Calculated properties

## GaLuO₃ [P6₃cm, no. 185]
an optimally tuned hybrid (PBE-based) results
tuned SR EXX fraction: 28.4 %
Wannier spread Ω of the orbital used for tuning: 1.13 Å²

## Ru₂Cu₃LiO₆ [C2/m, no. 12]
r²SCAN results
G-modulus: 44 GPa
elastic modulus: 118 GPa

## Nb₄Rh₂PdTe₁₂ [C2/m, no. 12]
r2SCAN+rVV10 results
V/N: 26.7 Å^3/atom

## Ti₃SiN [Cmcm, no. 63], elements: metals
r²SCAN results
formation energy E_f of the most favorable swap defect between two different elements: 5.31 eV

## Na₂KBN₂ [I4/mmm, no. 139]
GW (G0W0 from r2SCAN) results
computed E_gap: 4.24 eV

## CuPt₁₅Si₈ [I-4m2, no. 119]
r²SCAN results
ΔH_f: -0.72 eV atom⁻¹

## Sr8Al12O24TeSe [P-43m], (110) surface
r²SCAN results
IP: 3.26 eV

## W₂Nb₅Ta₄ [P-1, no. 2]
r²SCAN results
ΔH_f: -0.02 eV atom⁻¹